Simulation summary

Task: estimate the RPBE//r2SCAN+rVV10 result for the etch step (*O)2Si(OH)2 + H2O(g) + H2O(g) → (*O)Si(OH)3 + *OH + H2O(g) (H2O breaking the Si-O back bond, with a second H2O as the proton's relay; once the site has reacted with 1 H2O) on a-SiO2 with a free-OH surface coverage of 1.4 groups/nm² (Si site with initial Si-O bond lengths of 1.61, 1.62, 1.63 and 1.63 Å, cleavage of the 1.63 Å bond, 1.45 nm² surface cell) (remark: not checked against measurements; one patch of a glass that a learned potential made; one site of one small amorphous model; the surface is metastable, as it has a lower form).
Answer: E_coads (both molecules before reaction, negative when bound) -0.07 eV, ΔE_rxn with reactants and products at infinite separation 0.25 eV, reaction energy from separated reactants to separated products at the most favorable site found -0.40 eV and relative energy of the adsorbed product state (separated reactants = 0) 0.14 eV

Q: What does r2SCAN+rVV10 give for the etch step (*N)2(*NH)Sn(NH2) + HF(g) + H2O(g) → (*N)2(*NH)SnF + H2O(g) + NH3(g) (HF replacing NH2, with H2O as the proton's relay; Sn in place of the reacting Si atom) on β-Si3N4(0001) surface with 6.0 NH2 groups and 6.0 NH groups per nm² (1.50 nm² supercell) (remark: not checked against measurements; a proton is already shared or passed in the adsorbed state)?
A: The E_coads (both molecules before reaction, negative when bound) is -1.54 eV.